DFT results

formula & symmetry & theory & remark & linear electrooptic coefficient r63 (electronic only) [pm/V] & linear electrooptic coefficient r13 (electronic only) [pm/V] & linear electrooptic coefficient r51 (electronic only) [pm/V] & linear electrooptic coefficient r41 (electronic only) [pm/V] \\
\hline
AlAg₂SbTe₄ & I-4 & r2SCAN and r2SCAN+rVV10 & signs depend on the cell's orientation & 3.56 & -1.51 & -1.47 & 3.47 \\